Simulation summary

| Formula | Space group | System | Functional | Result |
|---|---|---|---|---|
| Y2CuAg | Amm2 | - | LDA | N(E) within ~0.2 eV of EF 0.889 states/eV per atom; average vF 3.161 10⁵ m/s |
| MnRuAuAl | F-43m | - | LDA | N(E) within ~0.2 eV of EF 0.573 states/eV per atom; average vF 4.012 10⁵ m/s; spin polarisation in the vicinity of the Fermi level -21.60 %; maximum local spin moment 3.558 μ_B |
| ZrMoSe3Te | P3m1 | at a pressure of 4 GPa | sX-LDA | N(E) within ~0.2 eV of EF 0.339 states/eV per atom |
| Ti2Rh | I4/mmm | -3% uniaxial deformation along [001] | WC+SOC | N(E) within ~0.2 eV of EF 0.540 states/eV per atom; average vF 3.721 10⁵ m/s |